Computed values

Ge3MgO9Th (R-3) was studied in DD-r2SCANH with spin-orbit coupling, where its calculated band gap equals 7.4 eV.
Cs2Rb3Sr2Ta2O8F3 (C2/m) was studied in PBE0, where its calculated band gap equals 5.7 eV.
CsS3Se3 (C2/c) was studied in HSE06 hybrid DFT, where its calculated band gap equals 2.1 eV.
Within HSE06 hybrid DFT, AgAlBeTe3 (C222_1) is found to have a calculated band gap of 2.4 eV.
O7Sr8 (Fm-3m) was studied in HSE06 hybrid DFT, where its calculated band gap equals 1.1 eV.
In experiments on ZnSnO3 (R3c), the band gap is 3.4 eV. Within HSE06 hybrid DFT, LiNbO3-type ZnSnO3 (R3c) is found to have a calculated band gap of 3.2 eV.
O13Ti5W (P2/m) was studied in r2SCAN meta-GGA, where its calculated band gap equals 1.6 eV.
Within HSE06 hybrid DFT, K3Nb2O6F (I4/mmm) is found to have a calculated band gap of 3.0 eV.
CaY2Te4 (Pnma) (start: r²SCAN) was studied in GW (G₀W₀@r2SCAN), where its calculated band gap equals 2.7 eV.
Sr3Nb6Cl2F18 (P-3m1) was studied in r2SCAN meta-GGA, where its calculated band gap equals 1.5 eV.
CoSiTe (P2_1/c) was studied in DD-r2SCANH with spin-orbit coupling, where its calculated band gap equals 0.8 eV.
Within r2SCAN meta-GGA, Cu2Ni2O16VW3 (P1) is found to have a calculated band gap of 0.0 eV.
BaBr2F8 (I-4) was studied in r2SCAN meta-GGA, where its calculated band gap equals 3.9 eV.
O10Sb3Ta (P1) was studied in HSE06 hybrid DFT, where its calculated band gap equals 3.4 eV.
Within HSE06 hybrid DFT, O4Sc2Sr (Cmcm) is found to have a calculated band gap of 4.5 eV.
Within r2SCANh, Ag24Al6F48GdIn (P-1) is found to have a calculated band gap of 2.8 eV.